Computed values

We ran vdW-DF2 on HfVSn₂O₈ [Immm, No. 71] and found that its ΔEf is -2.51 eV atom⁻¹.
When a (001)-oriented Ti₃MoIr surface [Cmcm, No. 63] (6.6 Å thin film) is calculated with MS0 (remark: doubtful: it includes the strain energy of another functional's geometry), the E_surf is 2.47 J/m^2.
When a (001)-oriented Ru₂O₅ surface [C2/m, No. 12] (9.7 Å thin film) is calculated with r2SCAN, the N(E) within ~0.2 eV of EF is 0.632 states/eV per atom.
When rhenium incorporated on the indium sublattice (Re(In)) in cubic indium arsenide [F4̄3m, No. 216] (1-in-16 replacement) is calculated with TM, the energy of substitution is 3.22 eV.